DFT results

With PBEsol, we obtain for LuCu2Si (Cmcm) (-1% biaxial strain in the (100) plane) a density of states within about 0.2 eV of the Fermi level of 0.437 states/eV per atom, an energy relative to the unstrained cell of 1.878 meV/atom and a mean in-plane stress, positive in tension of -1.692 GPa. With PBEsol, we obtain for the Zr-Pd-Au-Tl compound ZrPdAuTl (F4̄3m, No. 216) a density of states within about 0.2 eV of the Fermi level of 0.416 states/eV per atom and a mean Fermi velocity of 6.152 10⁵ m/s.